Simulation summary

compound  symmetry  case  theory  remark  result
tantalum(V) oxide (Ta2O5)  -  thin film exposing the (010) face, about 13 Å thick, with Se for the outermost O  DFT (PBE)  doubtful  near-Fermi-level density of states (DOS, window half-width ≈ 0.2 eV) 0.394 states/eV per atom
CrSi4W(010) surface  C2/m  9.4 Å film  DFT (PBEsol)  doubtful  E_vac − EF 4.94 eV
GeSi3(010) surface  P21/m  7.8 Å film, hydrogen-capped  RPBE  doubtful: it includes the strain energy of another functional's geometry  γ (relative to bulk and molecular H2) 0.179 J/m^2
GePd6Si2  P-62m  -  DFT (PBEsol)  -  incompressibility 194 GPa
Al2As5B3(100) surface  C2  4.1 Å film  DFT (PBE)  -  calculated direct gap Eg,dir 0.252 eV
Ni2Pt(100) surface  Immm  4.0 Å film  DFT (PBE)  -  average distance from each atom to its closest neighbor 2.450 angstrom; film thickness (nucleus to nucleus) 2.634 angstrom; shortest nearest-neighbor distance 2.346 angstrom
CdSnPAs  R3m  (11-20) surface, 8.5 Å film  DFT (PBEsol)  -  valence band maximum below the vacuum level 5.03 eV
Se4SnTi  -  Bi(Se) center (next to 1 Sn and 2 Ti) in a sheet, 12.5% Bi  DFT (r2SCAN)  doubtful  E_vac − EF 5.20 eV
WMo3S2Te6  Pm  -  rev-vdW-DF2  -  formation energy -0.38 eV/atom
GeSeSnTe  Pmc21  2D form, 2 layers  DFT (PBEsol)  doubtful  EA 3.68 eV
Ge2STe(010) surface  Cm  4.0 Å film  DFT (PBEsol)  -  valence band maximum below the vacuum level 4.95 eV
Al2SSe(100) surface  Pmn21  7.5 Å film  PBE0@PBE  -  EA 3.77 eV
IrK4O4  I4/m  -  MACE-MPA-0+D3(BJ) (machine-learned potential)  -  formation energy -1.41 eV/atom
CuAu-ordered Ga2SbAs  P-4m2  neutral Ga vacancy, 32-atom cell  DFT (PBE)  -  average nearest-neighbor outward relaxation at the defect site -0.300 angstrom; maximum host-atom displacement 0.468 angstrom
GeO6Si2  C2  V(Si)^{0} center, 36-atom cell  DFT (PBE)  -  total spin magnetic moment of the cell 4 Bohr magnetons; highest spin magnetic moment among all atomic sites 0.808 Bohr magnetons
CNTi4(100) surface  I-4m2  8.3 Å film  vdW-DF-cx  doubtful: it includes the strain energy of another functional's geometry  surface energy γ 2.27 J/m^2